DFT results

monoclinic Sn₃Ge₂ [Cm], silicon substitutional on germanium (Si_Ge) (next to 4 Ge and 4 Sn), dopant: Si, 8.33%
functional: MVS
electronic DOS in a window of about ±0.4 eV centered on the Fermi energy: 0.372 states/eV per atom

tetragonal AlZn₂MgCa [I4̄m2], neutral magnesium self-interstitial (Mgᵢ), 25-atom supercell
functional: DFT-HSE06
electronic DOS in a window of about ±0.4 eV centered on the Fermi energy: 0.361 states/eV per atom

Pd2BiTe3 [P-3m1], I substituting for Te, 1 in 18
functional: DFT-r2SCAN
electronic DOS in a window of about ±0.4 eV centered on the Fermi energy: 0.474 states/eV per atom

hexagonal In₃CuIr₂Mg₃ [P6̄2m], cadmium substitutional on magnesium (Cd_Mg), substitution level 1/9
functional: DFT (LDA)
electronic DOS in a window of about ±0.4 eV centered on the Fermi energy: 0.405 states/eV per atom

tetragonal AlZn₂Te₄ [P4̄2m], tin substitutional on aluminum (Sn_Al), substitution level 1/4
functional: r2SCAN+SOC
electronic DOS in a window of about ±0.4 eV centered on the Fermi energy: 0.453 states/eV per atom

tetragonal AuSeO₄ [I4̄]
functional: DFT-PBEsol
remark: doubtful: the average over energy may be far from the value at the Fermi level itself, and can even change the other way
electronic DOS in a window of about ±0.4 eV centered on the Fermi energy: 0.461 states/eV per atom

tetragonal AlPt₃ [P4/mbm], rhodium substitutional on platinum (Rh_Pt) (site 3 of 3), substitution level 1/24
functional: DFT-r2SCAN
electronic DOS in a window of about ±0.4 eV centered on the Fermi energy: 0.543 states/eV per atom

hexagonal GaIn₂Mg₆ [P6̄2m], neutral magnesium monovacancy (V_Mg) (13-fold site), 27-atom supercell
functional: DFT-r2SCAN
electronic DOS in a window of about ±0.4 eV centered on the Fermi energy: 0.309 states/eV per atom